First-principles data

Experiment gives Al2O3 (phase not stated) a band gap of 9.0 eV. Within HSE06@PBE, Rh2O3(II)-type alumina is found to have a calculated band gap of 7.43 eV.
In5Bi3 (space group I4/mcm) (+0.75% uniaxial strain along [110]) was studied in GGA-PBE, where its mean transverse strain equals -0.305 %.
monoclinic AlGaInP₃ (space group Cm) (external pressure of 2 GPa) was studied in PBEsol+D3(BJ) (remark: doubtful), where its mean electron mass equals 0.33 electron masses.
monoclinic ordered Ge₂.₅Si₀.₅N₄ (space group Pm) ((001) biaxial strain, ε = -1.2%) was studied in GGA-PBEsol, where its longest distance from N to its first shell of neighbours equals 1.867 Å and its strain normal to the (001) plane equals 0.971 %.